Computed values

PBEsol gives Ge5 N8 Si1 (Pm) (-1.5% uniaxial strain parallel to [010]) a calculated direct gap E_g,dir of 2.529 eV.

In experiments on unstrained Ba1 O3 Ti1 (Pm-3m), the band gap is 3.41 eV (thermal gap from high-temperature equilibrium conductivity (above 600 C), conductivity minimum vs PO2). PBE0 predicts that Ba1 O3 Ti1 (Pm3̄m) (cell parameters taken from PbTiO₃) has a calculated direct gap E_g,dir of 4.090 eV.